[r2SCAN with HSE06 band edges] ZnTaO3F (P-1, triclinic), V(F) (remark: further charges may be stable): zero-phonon transition energy for hole capture by the q = -1 defect = 4.19 eV, Franck–Condon relaxation energy on hole trapping by the -1 charge state = 1.39 eV, mean phonon energy ħω for hole capture at q = -1 = 46 meV, HR factor S, lower limit (h⁺ capture, charge state -1) = 30.5, classical hole capture barrier (q = -1) = 1.40 eV, peak emission energy Eem for hole capture at charge -1 (if radiative) = 2.79 eV